[r²SCAN+D4] C14H16Cl2N2O6 (space group P-1, #2), -1.2% biaxial strain parallel to (100) (remark: doubtful): me* = 9.16 mₑ
[rMGGAC] BiGeNaTe3 (space group P3m1, #156), -1% uniaxial strain parallel to [0001]: me* = 0.26 mₑ
[HSE06 hybrid DFT] BiO6Sr2Ta (space group Fm-3m, #225): me* = 0.58 mₑ
[DFT (PBEsol)] MgCd3Te4 (space group I-42m), +1.5% biaxial strain in the (110) plane: me* = 0.09 mₑ
[r2SCAN meta-GGA] Na3NbS2Se2 (space group Cmm2, #35): me* = 2.33 mₑ
[DFT (PBEsol)] Ba2O8Si3 (space group P21, #4), -0.75% biaxial strain parallel to (001): me* = 0.45 mₑ
[MS1] AlGe2O7Sc (space group C2, #5): me* = 0.43 mₑ
[HSE06+D3] HfZrSeO5 (space group Pm), -0.5% uniaxial strain along [010] (remark: doubtful: the differences between the cells may be largely numerical noise or rounding): me* = 0.58 mₑ
[MS2] Mg2MnSe3 (space group Imm2, #44), external pressure of 1 GPa: me* = 1.02 mₑ
[r2SCAN meta-GGA] F4HLi5 (space group C2/m, #12): me* = 0.88 mₑ
[r²SCAN+D3(BJ)] thiourea (CH4N2S) phase VI (space group Pnma, #62), external pressure of 1 GPa: me* = 1.82 mₑ
[AK13] Au2Se3Si (space group Cc, #9): me* = 0.78 mₑ
[r2SCAN meta-GGA] SrLuCuS2Se (space group Cmcm): me* = 0.63 mₑ
[HSE06 hybrid DFT] GeS7Sb4 (space group P-3m1, #164), -0.75% biaxial strain parallel to (0001): me* = 0.22 mₑ
[DFT (PBEsol)] HgMg4Te5 (space group R3m): me* = 0.09 mₑ
[r2SCAN meta-GGA] BaBi2S6 (space group P-31m, #162): me* = 0.65 mₑ
[r2SCAN meta-GGA] Ge2O8TiZr (space group I-4, #82), +1.2% biaxial strain parallel to (001) (remark: doubtful): me* = 8.19 mₑ
[r2SCAN meta-GGA] CCuNO (space group Cm, #8), +1.2% uniaxial strain parallel to [010]: me* = 1.32 mₑ
[DFT-LDA] HfO8Sb2Sr (space group P-3m1, #164): me* = 0.39 mₑ
[HISS+SOC] C4H4N6S5 (space group P21/c, #14): me* = 2.33 mₑ
[r2SCAN meta-GGA] CdF6MgRb2 (space group Fm-3m, #225), +1% biaxial strain parallel to (001): me* = 0.55 mₑ
[r2SCAN meta-GGA] AlCs3F6 (space group I4/m, #87): me* = 0.44 mₑ
[r2SCAN meta-GGA] Mg2S2Te3Zn3 (space group R3m, #160): me* = 0.23 mₑ
[DFT (PBEsol)] F6GaMo (space group Fm-3m, #225): me* = 0.59 mₑ